cubic Y3GaN (Pm-3m)
functional: DFT-r2SCAN
net magnetic moment μ: 0.00 μ_B/atom

hexagonal YbCdSn (P-62m)
functional: DFT-r2SCAN
net magnetic moment μ: 0.00 μ_B/atom

orthorhombic Cs2InCl4 (Cmmm)
functional: r²SCAN+rVV10
net magnetic moment μ: 0.00 μ_B/atom

hexagonal Pt3Tl2Pb (P6/mmm)
functional: DFT-r2SCAN
net magnetic moment μ: 0.00 μ_B/atom

rhombohedral ThReN3 (R-3c)
functional: r²SCAN+rVV10
net magnetic moment μ: 0.00 μ_B/atom

Ta3Ni5P4 (Pm)
functional: DFT-r2SCAN
net magnetic moment μ: 0.00 μ_B/atom

ZrV2O7 (R-3m)
functional: DFT-r2SCAN
net magnetic moment μ: 0.00 μ_B/atom

rhombohedral Na4H2O (R-3m)
functional: rev-vdW-DF2
net magnetic moment μ: 0.00 μ_B/atom